Calculated properties

Formula & Symmetry & System & Theory & Ground-state partial charge on arsenic from Bader analysis [e] & Bader charge difference Δq of As (defective minus pristine crystal) [e] \\
\hline
zinc-blende gallium(III) arsenide & No. 216 & Ga–O defect pair (Ga_{As}–O_{As}), charge -1, atom: As with 4 Ga at 2.43 to 2.48 Å, 3.9 Å from the defect & r2SCAN & -0.67 & 0.00 \\